Simulation summary

aqueous cleavage of the P-O bond of PO(OH)2-OPO(OH)2 (a cluster model of phosphosilicate glass) by F⁻, extra explicit waters: 3, etchant: 1 M, mechanism: associative by r2SCAN-D4/SMD//B3LYP-D4 (remark: this method missed its lab check; the change with temperature is unreliable) → log₁₀(k_TST/s⁻¹) per bond (80 °C, [etchant] = 1 M) 0.0
gas-phase dissociation SeCl(NMe2) → SeCl + NMe2 by r2SCAN-D4//ωB97X-D3(BJ) (remark: not checked against measurements) → ΔE_diss(0 K) 2.18 eV
the gas-phase reaction WOCl4(PMe3) → WOCl4 + PMe3 by a collision-limit estimate on ωB97M(2)//PBE0-D3(BJ) (remark: not checked against measurements) → log10 of the upper limit to the high-pressure-limit rate constant (s⁻¹) at 200 °C 6.3, log10 of the upper limit to the high-pressure-limit rate constant (s⁻¹) at 300 °C 8.4, log10 of the upper limit to the high-pressure-limit rate constant (s⁻¹) at 400 °C 9.8
a-InGaZnO₄ (low density, 4.75 g/cc), O atom (bonded to 1 In, 2 Ga and 1 Zn at 1.86 to 2.41 Å), pristine, quenched model 6 by r2SCAN with semicore states (remark: such values missed their lab check; a learned potential made the glass) → ¹⁷O quadrupolar coupling constant C_Q 2.80 MHz
reaction RuOF4(g) + 3 CH3OH(g) → Ru(s) + 2 CF2O(g) + CO2(g) + 6 H2(g) by optB88-vdW//rev-vdW-DF2 (remark: this method missed its lab check, putting depositions too far uphill) → reaction energy (electronic) -0.58 eV, Gibbs free energy of reaction at 200 °C and 1 bar partial pressure of each gas -4.37 eV, Gibbs free energy of reaction at 300 °C and 1 bar partial pressure of each gas -4.92 eV, Gibbs free energy of reaction at 400 °C and 1 bar partial pressure of each gas -5.49 eV
one Pb atom on a perfect, vacancy-free 1H-TaS₂ ML sheet (freestanding) by r2SCAN+rVV10 on rev-vdW-DF2 geometries (remark: this method missed its lab check; noisy, as this method makes the sheet falsely magnetic) → binding energy at the most stable site, relative to the free atom (positive = bound) 3.41 eV, ΔETS for atom permeation, referenced to the gas-phase atom 3.28 eV
transition state of the gas-phase protolysis MoH2Cp2 + HCOOH → MoH2(HCOO)Cp + CpH, via the spin-singlet route by ωB97X-D3(BJ) → absolute value of the imaginary frequency 239 cm-1, sum of Hirshfeld atomic charges Σq over the fragment from reactant 1 0.53 e
monoclinic HfO₂(1̄11) hydroxylated to 2.3 bridged and 2.3 terminal OH groups/nm², surface Hf atom (bonded to 6 O, and to O of the adsorbate; 1.6 Å below the adsorbate-free surface's top heavy atom) beside intact adsorbed benzaldehyde, surface coverage 0.76 nm⁻² by r2SCAN on r2SCAN+rVV10 geometries → ground-state Bader charge of Hf 2.69 e, net Bader charge of the core-ionized hafnium atom, core-hole charge included 2.84 e
amorphous Rh80O20, melt-quenched, atoms at rest by LDA + Kubo-Greenwood on PBEsol geometries (remark: the same calculation in r2SCAN missed its lab check on glasses; a learned potential made the glass) → residual (temperature-independent) part of the resistivity 92.7 μΩ-cm
gaseous Rh(OMe)2, name: dimethoxorhodium by ωB97M-V//ωB97X-D3(BJ) → Rh 4d weight in the hole orbital created by vertical ionization 78 %, Rh 5s weight in the hole orbital created by vertical ionization 9 %, O 2p weight in the hole orbital created by vertical ionization 6 %, root-mean-square orbital radius r_rms of the electron removed by vertical ionization 1.2 Å
Cu₂O(100) slab with 5.6 bridge-bonded OH per nm² (native Cu oxide model), HfCl4 adsorbed on a full inhibitor layer of (dimethylamino)trimethylsilane (bound by SiMe3(NMe2) + H* → SiC3H9* + C2H7N; 2.8 per nm²), surface cell area 1.43 nm² by r2SCAN+rVV10 (remark: not checked against measurements) → molecular ΔE_ads (negative for binding) -0.35 eV
oxygen vacancy in amorphous In–Ga–O (In:Ga = 3:1), sample #5, 180 atoms by DFT-r2SCAN (remark: a learned potential made the glass; not checked against measurements; the RPA puts such levels lower in energy; corrected for the glass's own relaxation; the neutral vacancy may ionise in a larger cell) → depth of the thermodynamic transition level ε(+2/0) below the CBM, using the most stable site for each charge -0.74 eV